First-principles data

[rev-vdW-DF2] Ir_5 cluster on the clean m-ZrO₂(-111) surface, lowest-energy geometry found, no chemical reaction with the support (remark: the same calculation in r2SCAN+rVV10 missed its lab check): E_form per atom (vs. bulk metal) = 2.41 eV, per-atom atomisation energy of the adsorbed cluster into gas-phase atoms, leaving the clean slab = 5.30 eV
[r2SCAN+rVV10] 5-atom Mg cluster on the clean buckled-dimer Si(100)-p(2×2) surface, lowest-energy geometry found, no chemical reaction with the support (remark: this method missed its lab check): E_form per atom (vs. bulk metal) = -0.33 eV, per-atom atomisation energy of the adsorbed cluster into gas-phase atoms, leaving the clean slab = 2.15 eV, energy to split into supported clusters of 3 and 2 atoms = 0.26 eV